DFT results

- Nb, -3% uniaxial strain along [110], other dimensions held: PW91 near-Fermi-level density of states (DOS, window half-width ≈ 0.2 eV) 1.474 states/eV per atom, ⟨v<sub>F</sub>⟩ 5.716 10⁵ m/s
- AlAg<sub>3</sub> (space group No. 225): DFT-r2SCAN cell volume per atom 17 Å3/atom